{"formula": "Y3O4Br", "sg": "Cmcm", "case": "oxygen self-interstitial (O_{i})", "xc": "r²SCAN with HSE06 band edges", "remark": "further charges may be stable", "ZPL energy for hole capture by the -1 charge state [eV]": 2.93, "lattice relaxation energy for hole capture by the -1 charge state [eV]": 2.49}
{"formula": "melilite-type Sr2MgGe2O7", "case": "oxygen vacancy (V_{O}), Wyckoff 2c, x = 0, y = 0.5, z = 0.82", "xc": "r²SCAN with HSE06 band edges", "remark": "further charges may be stable", "number of unpaired spins in charge state +2": 0.00, "number of unpaired spins in charge state +1": 1, "number of unpaired spins in charge state 0": 0.00}
{"formula": "6H-perovskite Ba3CaSb2O9(001)", "case": "terminated by a half-occupied layer of Ca, with O beneath, from the bulk band edges", "xc": "DFT (r2SCAN)", "CBM depth below vacuum [eV]": 0.0}
{"formula": "Ca2ZnO3", "sg": "Cmc21", "case": "lithium atom occupying a zinc lattice site (Li_{Zn})", "xc": "r²SCAN with HSE06 band edges", "(0/−) defect level above the top of the valence band [eV]": 1.24, "(0/−) defect level below the bottom of the conduction band [eV]": 2.83}